Crystal	System	Functional	Remark	Log10 of the Eyring rate per bond in s⁻¹ (80 °C, 1 mol/L of etchant)
the aqueous cleavage of the Si-H bond of SiH-H on an edge of a ten-atom cage cut from silicon and capped with H, as on a (100) face (a cluster model of silicon) by F⁻	3 further explicit waters, etchant at 1 mol/L, associative path	ωB97M-V/C-PCM//B3LYP-D4	this method missed its lab check; the change with temperature is unreliable	-6.4
splitting of Si(OSiH3)(OH)2–CH3 (a cluster mimicking low-k organosilica) at the Si–C bond by OH⁻ under aqueous conditions	3 additional explicit H₂O, etchant at 1 mol L⁻¹, associative reaction path	PBE0-D3(BJ)/SMD//B3LYP-D4	this method missed its lab check; the change with temperature is unreliable; B3LYP-D4 and ωB97M-V disagree, so the saddle may be misplaced	-7.5